{"compound": "Ir5Al7 intermetallic", "space_group": "P3m1", "method": "HSE06", "remark": "doubtful: it includes the strain energy of another functional's geometry", "ΔHf [eV per atom]": -0.5}
{"compound": "Ga4TeSe3", "space_group": "Cm", "method": "TASK", "remark": "doubtful", "electron effective mass [mₑ]": 0.34}
{"compound": "NbCo6Ti5 intermetallic", "space_group": "Cmmm", "method": "r2SCAN", "net magnetization [μ_B/atom]": 0.5}
{"compound": "PbMoO4 (lead molybdenum oxide)", "space_group": "I4_1/amd", "experimental value": "PbMoO4 (scheelite, I41/a): Debye temperature = 190 K (from elastic constants)", "method": "PBEsol", "elastic Debye temperature θD [K]": 225.9}
{"compound": "Ba2Nb5O9 (barium niobium oxide)", "space_group": "P4/mmm", "system": "+3% isotropic strain within the (001) plane", "method": "HSE06", "calculated band gap [eV]": 0.0}
{"compound": "CoPb2PO6", "space_group": "Fm-3m", "method": "MS-B86bl", "calculated band gap [eV]": 0.0}
{"compound": "WMoCo intermetallic", "space_group": "Imm2", "method": "PBEsol", "remark": "without LO-TO splitting", "top zone-centre optical mode [1/cm]": 198}
{"compound": "YFeGe2 (yttrium iron germanide)", "space_group": "Cmcm", "method": "PBEsol", "near-Fermi-level density of states (DOS, window half-width ≈ 0.2 eV) [states/eV per atom]": 0.909}
{"compound": "AlInB2P4", "space_group": "I-42m", "method": "WC", "remark": "doubtful: it includes the strain energy of another functional's geometry", "ΔHf [eV per atom]": -0.1}
{"compound": "AgCoRhF6 (silver cobalt rhodium fluoride)", "space_group": "P312", "method": "rSCAN", "net magnetization [μ_B/atom]": 0.3}
{"compound": "CuLi2SbS4", "space_group": "Pc", "method": "LC-ωPBE", "calculated smallest direct gap [eV]": 7.189}
{"compound": "CIN", "space_group": "Pmmn", "method": "r2SCAN+D3(BJ)", "remark": "doubtful", "hole conductivity effective mass (directional harmonic mean) [mₑ]": 1.150}